Computed values

adjacent Co-on-W and O-on-Se substitution pair in suspended monolayer 2H-WSe2
functional: HSE
remark: such sites, shapes and spins missed their lab check
distance from O to the nearest W atom, charge state q = -2: 2.00 angstrom
Bader charge of O for the defect in charge state -2: -1.16 e